* ZrTe2 in P63mc: HSE12s computed band gap 0.00 eV
* CaMg2PAs in P3m1, neutral antisite P on the As sublattice (P_As), supercell size: 45 atoms: HSE06 computed widest gap near the Fermi level 2.037 eV, computed gap between filled and empty levels 2.037 eV
* BaAl2Si2 (barium aluminum silicide) in I4/mmm: PBEsol lattice constant a 4.261 Å, lattice constant c 11.69 Å, density 3.873 g/cm³, mean distance to the nearest neighbour 2.719 Å, shortest distance between two atoms 2.557 Å
* Sr2Zn2GeSn(11-20) surface in P-6m2, 4.5 Å thick: HSE12 computed band gap 0.88 eV
* Ba2CuGa3Al4 in C222, Pb substituting for Ga (5-fold site), 1 in 9: PET-MAD-S 1.6 (machine-learned potential) substitution energy 0.54 eV
* TaNiGe (tantalum nickel germanide) in Pnma, (001) surface plane, 7.1 Å thick: r2SCAN surface energy 2.55 J/m²
* Rb2VF4 (rubidium vanadium fluoride) in I4/mmm, neutral vacant Rb site (Va_Rb), supercell size: 28 atoms: DD-PBE0 computed gap between filled and empty levels 1.740 eV, net spin moment of the cell 1 μB, largest spin moment on one atom 2.412 μB
* ordered PtS0.5Se1.5, neutral vacant Se site (Va_Se) (site 2 of 6) in a sheet, supercell size: 36 atoms: HSEsol computed widest gap near the Fermi level 0.890 eV, computed gap between filled and empty levels 0.890 eV
* ordered NbW2.5Mo2.5 in C2/m, neutral vacant Nb site (Va_Nb), 36-site supercell, all Δμ = 0 relative to the elemental phases: r2SCAN formation energy 4.08 eV
* LiCa2NTe in P4/mmm, neutral Cu in an interstitial position (Cu_i), 30-site supercell, all Δμ = 0 relative to the elemental phases: r2SCAN formation energy 2.65 eV
* magnesium cyanamide in P63/mmc, Au incorporated on the Mg sublattice (Au_Mg), substituted fraction x = 1/18: PBEsol+SOC net spin moment of the cell 0.987 μB, largest spin moment on one atom 0.377 μB, largest orbital moment on one atom, in size 0.148 μB
* Au3In4Sb2 (gold indium antimonide) in P3m1, Ni incorporated on the Au sublattice (Ni_Au) (next to 7 In and 1 Sb), substituted fraction x = 1/12: BEEF-vdW (remark: doubtful: it includes the strain energy of another functional's geometry) substitution energy -0.04 eV
* Hf2PtNiSi2 (hafnium platinum nickel silicide) in R3m: PBEsol hole mass (harmonic mean over directions) 0.717 m_e, shear modulus (Hill average) 77.84 GPa, Young's modulus (Hill average) 202.3 GPa, elastic constant C11 272.1 GPa, elastic constant C12 120.6 GPa
* Mo2AsS2(010) surface in P21/m, 4.7 Å thick: r2SCAN+rVV10 surface energy 1.34 J/m²
* Sn2GeSiO8 in Imm2, (010) surface, 9.7 Å film: PBEsol electron affinity 6.27 eV
* Ba4SnGeO8 in Pm: PBEsol volume 18.2 Å³ per atom
* BaLaZn2Si2 (barium lanthanum zinc silicide) in P-3m1, (11-20) surface plane, 6.4 Å thick: r2SCAN surface energy 1.09 J/m²
* ScCoAl5 in P4/mmm, Mn substituting for Co, 1 in 4: LDA (remark: doubtful: it includes the strain energy of another functional's geometry) substitution energy 1.31 eV
* intermetallic Ba4Rh2Ag in I-42d, Cu incorporated on the Ag sublattice (Cu_Ag), substituted fraction x = 1/4: AM05 density of states within about 0.4 eV of the Fermi level 0.476 states/eV per atom
* intermetallic Mg4Sn3 in Immm: MACE-MPA-0 (machine-learned potential) bulk modulus 45 GPa
* Pd3Se in Cmcm, (100) surface, 7.7 Å film: r2SCAN surface energy 1.34 J/m²
* PdNb2Se6 (palladium niobium selenide) in C2/m: HSE06+D3(BJ) density of states within about 0.4 eV of the Fermi level 0.131 states/eV per atom
* intermetallic Y2VIr3 in R-3m, neutral antisite Y on the Ir sublattice (Y_Ir), 24-site supercell, all Δμ = 0 relative to the elemental phases: PBEsol formation energy 3.28 eV
* delafossite AgAlO2 in R-3m, Hg substituting for Al, 1 in 7: rev-vdW-DF2 (remark: doubtful: it includes the strain energy of another functional's geometry) substitution energy 9.37 eV